Computed values

magnesium oxide (MgO) in Fm-3m, (110) facet, 7.4 Å film
functional: PBE
remark: doubtful: it includes the strain energy of another functional's geometry
surface energy: 2.18 J m-2
lab value: MgO (Fm-3m): surface energy = 1.2 J/m² (298 K)

beta-silicon nitride in P63/m, oxygen substituting for nitrogen (O(N)) (site 2 of 2), 1 in 16
functional: MACE-MPA-0 (machine-learned potential)
substitution energy E_sub: -1.79 eV

PdSe2 in Pa-3, P substituting for Se, 1 in 16
functional: PET-MAD-S 1.6 (machine-learned potential)
remark: doubtful: it includes the strain energy of another functional's geometry
substitution energy E_sub: -0.08 eV

cadmium tin bromide (CdSnBr4) in C2/m
functional: LDA
remark: doubtful: it includes the strain energy of another functional's geometry
E_form: -1.05 eV/atom

ordered Hf0.6Zr0.4N in Immm
functional: PBEsol
compression modulus: 283 GPa

intermetallic Fe3CoPdNi in Amm2
functional: MACE-MPA-0 (machine-learned potential)
softest optical mode frequency at q = 0 (negative if unstable): 128.5 cm⁻¹

BiSbTe3 in P2/m, sheet, 1 layer
functional: r2SCAN+D4
IP: 5.31 eV

tantalum niobium oxide (TaNbO5) in Pmn21, (100) facet, 9.6 Å film
functional: HSE06@PBE
EA: 3.25 eV

Ge1 Hf1 O8 W2 in Immm
functional: TPSS
electronic DOS in a window of about ±0.4 eV centered on the Fermi energy: 0.301 states/eV per atom

NaCl-type scandium bismuthide
functional: PBEsol
average volume per atom: 26.2 A^3/atom

ordered Si0.5Ge0.5 in R-3m, (0001) facet, 6.5 Å film, hydrogen-capped
functional: r2SCAN
EA: 3.35 eV

vanadium tetrafluoride (VF4) in P21/c
functional: PBE+D3(BJ)
net spin moment: 0.20 μB/atom